Simulation summary

tetragonal TaTiC2 [P4/mmm, no. 123] by SCAN (remark: doubtful: it includes the strain energy of another functional's geometry) -> formation energy referenced to the Fm-3m phases of TaC and TiC -75.97 meV/atom